Q: What does HSE06 hybrid DFT give for Pt₃S₂Se₂Te₂ (010) in Cm (film 5.8 angstroms in thickness) (remark: doubtful)?
A: The workfunction is 5.13 eV.